{"formula": "α-cristobalite SiO2(101) slab with 4.9 single Si–OH groups per square nanometer of surface", "case": "reaction O-H* + SiMe2(OMe)2 → O-SiMe2(OMe)* + MeOH (first ligand exchange), 1.63 nm² supercell", "xc": "r2SCAN+rVV10", "highest occupied level of the slab (after the step, with any gaseous product gone, relative to vacuum) [eV]": -7.23, "lowest unoccupied level of the slab (after the step, with any gaseous product gone, relative to vacuum) [eV]": -1.12, "change in the cell's outward dipole (after the step, with any gaseous product gone, from the surface before the step) [e Å]": 0.43}